* rhombohedral In₂O₆TiZn (R3): r2SCAN hole mass (in the ab plane) 1.5 m_e, hole mass (along c) 4.3 m_e
* rhombohedral IrNa₄Rh₃S₈ (R3̄m): r2SCAN hole mass (in the ab plane) 1.5 m_e, hole mass (along c) 1.6 m_e
* MgNi2O4 (Cm): r2SCAN+U hole mass (along b) 1.7 m_e, hole mass (along a) 2.2 m_e
* monoclinic O₁₅P₅Sb (P2₁/m): r2SCAN+rVV10 hole mass (along a) 29 m_e
* maricite CoNaO₄P: r2SCAN+U hole mass (along b) 4.2 m_e, hole mass (along c) 5.0 m_e, hole mass (along a) 22 m_e
* rhombohedral MoO₁₂Pr₆ (R3̄): r2SCAN hole mass (in the ab plane) 2.9 m_e, hole mass (along c) 9.9 m_e
* Na5MnZr2F15 (Cmcm): r2SCAN+U hole mass (along c) 7.2 m_e
* orthorhombic CoFeO₈Sr₄ (Cmmm): r2SCAN+U hole mass (along a) 0.31 m_e, hole mass (along c) 0.96 m_e, hole mass (along b) 1.2 m_e
* Pr2O2Te (I4/mmm): r2SCAN hole mass (in the ab plane) 0.38 m_e, hole mass (along c) 2.6 m_e
* hexagonal BaCr₉Ga₃O₁₉ (P6₃mc): r2SCAN+U hole mass (in the ab plane) 38 m_e
* Fe10O11F9 (P1): r2SCAN+U hole mass (at 11° from [1−10]) 0.41 m_e, hole mass (at 11° from [110]) 5.4 m_e
* monoclinic Br₄NaY (P2/m): r2SCAN+rVV10 hole mass (at 3° from the normal to the bc plane) 0.80 m_e, hole mass (along b) 2.6 m_e, hole mass (at 3° from c) 4.0 m_e
* tetragonal CsMg₂P₃Zn₂ (P4̄m2): r2SCAN hole mass (in the ab plane) 1.7 m_e, hole mass (along c) 0.93 m_e
* monoclinic AgN₂O₆ (P2₁/c): r2SCAN+rVV10 hole mass (at 3° from c) 2.0 m_e, hole mass (along b) 2.8 m_e, hole mass (at 3° from the normal to the bc plane) 15 m_e
* tetragonal AgFSrTe (P4/nmm): r2SCAN hole mass (in the ab plane) 0.46 m_e
* orthorhombic Ca₂Na₃O₆Ta (Fddd): r2SCAN hole mass (along c) 3.0 m_e, hole mass (along a) 3.8 m_e, hole mass (along b) 12 m_e
* orthorhombic As₃Ba₃In (Pnma): r2SCAN+rVV10 hole mass (along b) 0.39 m_e, hole mass (along c) 1.2 m_e, hole mass (along a) 3.1 m_e
* tetragonal LaMnO₄ (I4₁/amd): r2SCAN+U hole mass (in the ab plane) 9.4 m_e, hole mass (along c) 0.94 m_e
* BaIr4S8 (C2/m): r2SCAN hole mass (at 7° from c) 2.0 m_e, hole mass (along b) 3.5 m_e, hole mass (at 7° from the normal to the bc plane) 4.7 m_e
* monoclinic O₅Sr₂W (C2/c): r2SCAN hole mass (along b) 1.3 m_e, hole mass (normal to the bc plane) 1.6 m_e, hole mass (along c) 10 m_e
* triclinic C₁₀H₁₁Cl₄CuN₃ (P1̄): r2SCAN+rVV10 hole mass (at 3° from [110]) 12 m_e
* monoclinic HfKNaO₃ (C2/c): r2SCAN hole mass (along c) 2.6 m_e, hole mass (normal to the bc plane) 4.5 m_e, hole mass (along b) 12 m_e
* Li3SmDy2Se6 (C2/m): r2SCAN hole mass (normal to the ab plane) 0.35 m_e, hole mass (along b) 1.9 m_e, hole mass (along a) 1.9 m_e
* monoclinic BGaH₃KO₁₀P₂ (C2/c): r2SCAN hole mass (along b) 4.1 m_e, hole mass (at 2° from the normal to the ab plane) 5.3 m_e, hole mass (at 2° from a) 20 m_e